{"formula": "MnZr5N6", "sg": "C2/m", "xc": "r²SCAN", "remark": "metallic, and in good metals electrons carry most of the heat", "bulk-to-shear modulus ratio": 1.63, "longitudinal acoustic velocity [km/s]": 8.03, "transverse speed of sound [km/s]": 4.66, "mean sound speed [km/s]": 5.18, "Debye characteristic temperature [K]": 675, "amorphous limit of the lattice thermal conductivity [W m-1 K-1]": 1.9}
{"formula": "SrRu2P2", "sg": "I4/mmm", "xc": "r²SCAN", "intensity reflection coefficient at 450 nm [%]": 43, "intensity reflection coefficient at 550 nm [%]": 38, "intensity reflection coefficient at 633 nm [%]": 45, "intensity reflection coefficient at 650 nm [%]": 47}
{"formula": "Rh5Zn4Al", "sg": "P4/mmm", "xc": "r²SCAN", "L* value": 75, "a* coordinate in CIELAB color space": 0.00, "CIELAB yellow-blue coordinate b*": -1, "C* (CIELAB color)": 1}
{"formula": "Sn2AuLa2", "sg": "C2/m", "xc": "r²SCAN", "5d-projected electron count per La site in the occupied bands": 2.2, "centre of gravity of the occupied La 5d states with respect to the Fermi energy [eV]": -2.09, "4f-projected electron count per La site in the occupied bands": 0.1, "centre of gravity of the occupied La 4f states with respect to the Fermi energy [eV]": -1.61, "5d-projected electron count per Au site in the occupied bands": 9.6, "centre of gravity of the occupied Au 5d states with respect to the Fermi energy [eV]": -5.05}